DFT results

PBEsol predicts that rhombohedral CdSnAs2 [R-3m, No. 166] has a volume of 22.3 Å³/atom. PET-OMat-S (machine-learned potential) gives cubic AlIn3N4 [Pm-3m, No. 221] a volume of 12.1 Å³/atom.